DFT results

YbRu2Si2 (space group I4/mmm)
functional: GGA-PBEsol
electronic DOS in a window of about ±0.2 eV centered on the Fermi energy: 0.291 states/eV per atom

Ga₅In₂As₄Sb₃ (space group #160)
functional: DFT-LDA
remark: doubtful: it includes the strain energy of another functional's geometry
formation energy: -0.2 eV/atom

NbCo (space group P2/m)
functional: HISS
electronic DOS in a window of about ±0.2 eV centered on the Fermi energy: 0.605 states/eV per atom

magnesium cadmium oxide (Mg₃Cd₂O₅) (space group #12)
functional: PET-OMat-S (machine-learned potential)
κ_l,avg (300 K): 3.984 W m⁻¹ K⁻¹
directionally averaged lattice thermal conductivity at 300 K without isotope scattering: 4.014 W m⁻¹ K⁻¹

NaLi₃B₂F₁₀ (space group #12), +1% biaxial strain in the (001) plane, other dimensions held
functional: HISS
calculated lowest direct bandgap: 10.81 eV
elastic strain energy: 0.709 meV/atom
⟨σ_∥⟩ (tension positive): 0.992 GPa

SnGeSTe (space group Pm), +0.5% biaxial strain in the (100) plane
functional: optB86b-vdW
elastic strain energy: 0.277 meV/atom
⟨σ_∥⟩ (tension positive): 0.330 GPa

MgZnCdSSe2 (space group Cc)
functional: r²SCAN
calculated bandgap: 2.3 eV

molybdenum tungsten oxide (MoWO₄) (space group #113)
functional: r²SCAN
electronic DOS in a window of about ±0.4 eV centered on the Fermi energy: 0.251 states/eV per atom

Hf4O (space group Pm-3m)
functional: r²SCAN+SOC
volume per atom: 18 Å³/atom

strontium dialuminate (space group #15), +2% uniaxial strain along [010], other dimensions held
functional: GGA-PBEsol
elastic strain energy: 3.100 meV/atom
longitudinal stress in uniaxial tension (+) or compression (−): 3.776 GPa

iron gallium germanide (Fe₃GaGe₂) (space group #65)
functional: DFT-LDA
calculated bandgap: 0.0 eV

cobalt gallium germanide (Co₃Ga₂Ge₂) (space group #71)
functional: HSE
volume per atom: 13 Å³/atom

rubidium lanthanum oxide (RbLaO₂) (space group #166)
functional: HSE06@PBE
calculated bandgap: 4.9 eV

SrLaAuSTe2 (space group Cmcm)
functional: PBEsol+D3
remark: doubtful: it includes the strain energy of another functional's geometry
formation energy: -1.4 eV/atom

CdMoN2 (space group P63/mmc)
functional: optB88-vdW+SOC
electronic DOS in a window of about ±0.2 eV centered on the Fermi energy: 0.115 states/eV per atom

InAlN2 (space group R-3m), +0.8% biaxial strain in the (11-20) plane
functional: r²SCAN
calculated bandgap: 2.4 eV
measured: Al0.5In0.5N (alloy, wurtzite, P63mc): optical gap = 2.56 eV (film, sputtered on sapphire, degenerate n-type 10^20-10^21 cm-3, Burstein-Moss shifted)